Simulation summary

Zr₃Pt₄Sb₄ (I4̄2m, tetragonal), n-type carriers by r2SCAN with spin–orbit coupling (remark: The undoped crystal's own electrons and holes change the coefficient by 10 μV/K or more up to 10¹⁸ per cm³ at 900 K, and the second set's often at heavier doping and lower temperature too. Those values hang on the gap, and on giving electrons and holes the same relaxation time. HSE06 gives these bands a gap of 1.31 eV) → Seebeck coefficient at 300 K (doping 1e+18 per cm³) -484 μV/K, Seebeck coefficient at 300 K (doping 1e+19 per cm³) -291 μV/K, Seebeck coefficient at 300 K (doping 1e+20 per cm³) -141 μV/K, Seebeck coefficient at 300 K (doping 1e+21 per cm³) -65 μV/K
Ca₃Te₂Se (Immm, orthorhombic), mobile holes (h⁺) by HSE06 with spin–orbit coupling → Seebeck coefficient at 300 K (doping 1e+18 per cm³) 378 μV/K, Seebeck coefficient at 300 K (doping 1e+19 per cm³) 194 μV/K, Seebeck coefficient at 300 K (doping 1e+20 per cm³) 82 μV/K, Seebeck coefficient at 300 K (doping 1e+21 per cm³) 26 μV/K
YMgTl (P6̄2m, hexagonal), n-type carriers by HSE06 with spin–orbit coupling → Seebeck coefficient at 300 K (doping 1e+18 per cm³) -26 μV/K, Seebeck coefficient at 300 K (doping 1e+19 per cm³) -26 μV/K, Seebeck coefficient at 300 K (doping 1e+20 per cm³) -27 μV/K, Seebeck coefficient at 300 K (doping 1e+21 per cm³) -27 μV/K
SrTa₂N₄ (Cmcm, orthorhombic), mobile holes (h⁺) by HSE06 with spin–orbit coupling → Seebeck coefficient at 300 K (doping 1e+18 per cm³) 609 μV/K, Seebeck coefficient at 300 K (doping 1e+19 per cm³) 413 μV/K, Seebeck coefficient at 300 K (doping 1e+20 per cm³) 232 μV/K, Seebeck coefficient at 300 K (doping 1e+21 per cm³) 87 μV/K
K₂PtCl₄ (potassium tetrachloroplatinate) (P4/mmm, tetragonal), n-type carriers by HSE06 with spin–orbit coupling → Seebeck coefficient at 300 K (doping 1e+18 per cm³) -524 μV/K, Seebeck coefficient at 300 K (doping 1e+19 per cm³) -328 μV/K, Seebeck coefficient at 300 K (doping 1e+20 per cm³) -149 μV/K, Seebeck coefficient at 300 K (doping 1e+21 per cm³) -44 μV/K
BeSiAsP (Cc), electrons by HSE06 with spin–orbit coupling → Seebeck coefficient at 300 K (doping 1e+18 per cm³) -493 μV/K, Seebeck coefficient at 300 K (doping 1e+19 per cm³) -297 μV/K, Seebeck coefficient at 300 K (doping 1e+20 per cm³) -121 μV/K, Seebeck coefficient at 300 K (doping 1e+21 per cm³) -34 μV/K
La₂MgO₄ (I4/mmm, tetragonal), mobile holes (h⁺) by HSE06 with spin–orbit coupling → Seebeck coefficient at 300 K (doping 1e+18 per cm³) 683 μV/K, Seebeck coefficient at 300 K (doping 1e+19 per cm³) 484 μV/K, Seebeck coefficient at 300 K (doping 1e+20 per cm³) 286 μV/K, Seebeck coefficient at 300 K (doping 1e+21 per cm³) 95 μV/K
La₃Ga₅ZrO₁₄ (P321, trigonal), mobile holes (h⁺) by r2SCAN with spin–orbit coupling → Seebeck coefficient at 300 K (doping 1e+18 per cm³) 737 μV/K, Seebeck coefficient at 300 K (doping 1e+19 per cm³) 539 μV/K, Seebeck coefficient at 300 K (doping 1e+20 per cm³) 343 μV/K, Seebeck coefficient at 300 K (doping 1e+21 per cm³) 155 μV/K